{"formula": "Zr₆PdBi₂", "sg": "P31m", "xc": "BEEF-vdW", "mean density of states in a window of roughly ±0.4 eV centred on E_F [states/eV per atom]": 0.810}
{"formula": "BaScAgS2Se", "sg": "Cmcm", "case": "(110) surface, 7.7 Å film", "xc": "r²SCAN+rVV10", "VBM depth below vacuum [eV]": 4.7}
{"formula": "Nb₂Ti₃C₅", "sg": "C2/m", "xc": "DFT-HSE06", "calculated E_gap [eV]": 0.0}
{"formula": "Hg₂Zn₂S₃Te", "sg": "P3m1", "xc": "MACE-MPA-0 (machine-learned potential)", "formation energy per atom [eV per atom]": -0.4}
{"formula": "RbKBrI", "sg": "P4/mmm", "case": "sulfur incorporated on the iodine sublattice, 1 of 8 replaced", "xc": "PET-OMat-S+D3(BJ) (machine-learned potential)", "energy of substitution [eV]": 2.1}
{"formula": "Co₄Se₄BrCl₃", "sg": "P1", "xc": "rVV10", "remark": "doubtful: it relaxed to a cell whose proportions differ from the given one's by over 8%", "volume per atom [A^3/atom]": 20}
{"formula": "BiSb2Te4", "sg": "R-3m", "case": "neutral Te vacancy (6-fold site), 28-atom cell, from the pure elements", "xc": "MS1", "remark": "doubtful: it includes the strain energy of another functional's geometry", "defect formation energy [eV]": 0.0}
{"formula": "Au₅Ag₄", "sg": "I4/mmm", "case": "neutral silver vacancy defect, 27-atom simulation cell, Au-rich chemical potentials", "xc": "DFT-r2SCAN", "defect formation energy [eV]": 0.5}
{"formula": "NbMo₄CuAl₂", "sg": "Pm", "xc": "r²SCAN+D3(BJ)", "mean density of states in a window of roughly ±0.4 eV centred on E_F [states/eV per atom]": 0.558}
{"formula": "AuCu₂Zn", "sg": "Pmmm", "case": "silver incorporated on the copper sublattice, 1 of 16 replaced", "xc": "DFT-r2SCAN", "energy of substitution [eV]": 0.3}
{"formula": "ZnPSeS₂", "case": "neutral selenium antisite on the phosphorus site in a sheet, 30 atoms per supercell", "xc": "DFT-r2SCAN", "remark": "doubtful: the cell, or its vacuum, may be too small for this result", "mean outward relaxation of the nearest neighbours around the defect [Å]": 0.275, "largest host-atom relaxation distance [Å]": 0.800}
{"formula": "TiRhZn", "sg": "P3̄m1", "xc": "DFT-PBEsol", "volume per atom [A^3/atom]": 14}
{"formula": "Rb₂In₂As₂O", "sg": "C2/m", "xc": "MACE-MPA-0 (machine-learned potential)", "elastic Debye temperature θ_D [K]": 183.3}
{"formula": "Ba₂TbNbO₆", "sg": "I4/m", "case": "(100) face, 5.9 Å thick", "xc": "DFT-HSE06", "calculated E_gap [eV]": 3.7}
{"formula": "TaWGe", "sg": "P6̄2m", "case": "(101̄0) face, 6.1 Å thick", "xc": "DFT-HSE06", "work function Φ [eV]": 4.7}
{"formula": "CaTi₄O₈", "sg": "R3̄m", "case": "neutral oxygen vacancy defect (site 2 of 2), 26 atoms per supercell", "xc": "DFT-r2SCAN", "mean outward relaxation of the nearest neighbours around the defect [Å]": 0.033, "largest host-atom relaxation distance [Å]": 0.235}
{"formula": "HfGe₂BiO₈", "sg": "I4̄m2", "xc": "HSEsol", "mean density of states in a window of roughly ±0.4 eV centred on E_F [states/eV per atom]": 0.125}
{"formula": "YZnGa₅", "sg": "P4/mmm", "case": "neutral zinc vacancy defect, 28-atom supercell, elemental reference states", "xc": "DFT-r2SCAN", "defect formation energy [eV]": -0.1}
{"formula": "Ta₈Pt", "sg": "I4/mmm", "xc": "DFT-PBEsol", "calculated E_gap [eV]": 0.0}
{"formula": "MgGeSn₂O₆", "sg": "R3", "case": "gallium incorporated on the tin sublattice (site 2 of 2), 1 of 8 replaced", "xc": "DFT-r2SCAN", "unit-cell edge length a [Å]": 5.368, "length of lattice vector c [Å]": 14.39, "average nearest-neighbor distance at the 6-coordinate dopant site [Å]": 2.020, "relative variation of the volume per atom [%]": -2.340}
{"formula": "Cr₄Hf₂Ge₅", "sg": "Ibam", "case": "neutral hafnium vacancy defect, 44-atom supercell, elemental reference states", "xc": "DFT-r2SCAN", "remark": "doubtful", "defect formation energy [eV]": -0.8}
{"formula": "Li₄CuCl₅", "sg": "R3m", "xc": "PET-OMat-S+D3(BJ) (machine-learned potential)", "bulk modulus [GPa]": 34}
{"formula": "TiAuAl", "sg": "P6̄m2", "case": "(112̄0) face, 6.5 Å thick", "xc": "DFT-HSE06", "calculated E_gap [eV]": 0.0}
{"formula": "Ba₄Mg₃", "sg": "I4/mmm", "case": "(101) face, 4.2 Å thick", "xc": "MACE-MPA-0 (machine-learned potential)", "γ_surf [J/m2]": 0.4}
{"formula": "Ti₈Ru₃Pd", "sg": "P4/mmm", "xc": "v2-sregTM", "mean density of states in a window of roughly ±0.4 eV centred on E_F [states/eV per atom]": 0.913}
{"formula": "Y₃PtGa₃Sn₂", "sg": "P6̄2m", "case": "(101̄0) face, 18.8 Å thick", "xc": "r²SCAN+SOC", "γ_surf [J/m2]": 0.7}
{"formula": "Zr₅Ag", "sg": "P4/mmm", "case": "neutral zirconium vacancy defect (site 1 of 3), 24 atoms per supercell", "xc": "DFT-PBEsol", "mean density of states in a window of roughly ±0.4 eV centred on E_F [states/eV per atom]": 1.074}
{"formula": "Rh₂Pt₃", "sg": "I4/mmm", "case": "(110) face, 7.7 Å thick", "xc": "BEEF-vdW", "remark": "doubtful: it includes the strain energy of another functional's geometry", "γ_surf [J/m2]": 2.0}
{"formula": "Bi₂Sb₄SeTe₈", "sg": "Cm", "case": "2D form, 2L", "xc": "HSE06+D3", "remark": "doubtful", "VBM depth below vacuum [eV]": 5.0}
{"formula": "M'-type yttrium orthotantalate", "case": "gadolinium incorporated on the tantalum sublattice, 1 of 4 replaced", "xc": "DFT-r2SCAN", "total spin moment per cell [Bohr magnetons]": 5, "maximum local spin moment [Bohr magnetons]": 6.701}
{"formula": "Cu₂GeSeTe₂", "sg": "Imm2", "xc": "DFT-PBEsol", "volume per atom [A^3/atom]": 25}
{"formula": "MoPt₂Si₃", "sg": "Pmc2₁", "xc": "DFT-r2SCAN", "mean density of states in a window of roughly ±0.4 eV centred on E_F [states/eV per atom]": 0.204}